Calculated properties

Task: estimate the r2SCAN-L result for ZrMn2P2 in I4/mmm.
Answer: calculated energy band gap 0.00 eV